NbHf₇C₂N₂ in Pmm2; DFT-LDA (remark: doubtful: it includes the strain energy of another functional's geometry); formation energy: -1.07 eV per atom
Nb₄NaK₃O₁₂ in Im3̄m, -1.2% biaxial strain in the (111) plane; GGA-PBEsol; calculated band gap: 1.53 eV
Sb3S4 in C2/m; rev-vdW-DF2; volume: 24.3 Å³ per atom
IrCuSr₃O₆ in C2/c; GGA-PBEsol; formation energy: -1.98 eV per atom